We ran GGA-PBEsol on UTcC2 (space group Pnma) and found that its cell volume per atom is 11.8 Å^3/atom.

We ran GGA-PBEsol on W3Ag2Ni (space group P4/mmm) and found that its bulk elastic modulus is 234 GPa.

When MoAl5 (space group R32) is calculated with DFT-LDA, the mean density of states in a window of roughly ±0.2 eV centred on E_F is 0.264 states/eV per atom.

When ScCsSe2O8 (space group P-3m1) is calculated with r²SCAN, the strong-absorption onset (α = 10 μm⁻¹) is 5.267 eV, the reflectance (589 nm) is 6.921 %, the 589 nm refractive index is 1.714, the extinction coefficient κ (λ = 589 nm) is 0.000, the 193 nm refractive index is 1.669 and the extinction coefficient κ (λ = 193 nm) is 0.720.